crystal  symmetry  system  theory  remark  result
PdNiIn2Bi  P3m1  -  HSE06  -  near-Fermi-level density of states (DOS, window half-width ≈ 0.4 eV) 0.391 states/eV per atom
Sc₂ZrIn  I4/mmm, no. 139  -  vdW-DF-cx  -  near-Fermi-level density of states (DOS, window half-width ≈ 0.2 eV) 1.356 states/eV per atom; Fermi velocity averaged over the Fermi surface 2.171 10⁵ m/s
HfZrS₃Se  C2/m, no. 12  nanosheet, N = 3 layers  HSEsol  -  E_vac − E_CBM 5.2 eV
NbCu₂  P6₃/mmc, no. 194  -  HSE06  doubtful: it includes the strain energy of another functional's geometry  heat of formation 0.2 eV per atom
TaNbGe  Pnma, no. 62  -  SevenNet-l3i5 (machine-learned potential)  -  V/N 17 A^3/atom
FeAlGe  I4mm  Sb substituting for Ge, 1 in 9  r2SCAN  -  near-Fermi-level density of states (DOS, window half-width ≈ 0.4 eV) 0.188 states/eV per atom; spin polarisation of the electronic states near the Fermi level 83.23 %; M_tot per cell 10 μB; maximum site-projected spin moment 1.450 μB
SrLa₂  -  (110)-oriented film, ~8 Å thick, outermost Sr replaced by Ca  HSE06  -  computed bandgap 0.0 eV
Cd₂OTe  I4̄2d, no. 122  -  HSE06  -  near-Fermi-level density of states (DOS, window half-width ≈ 0.4 eV) 0.066 states/eV per atom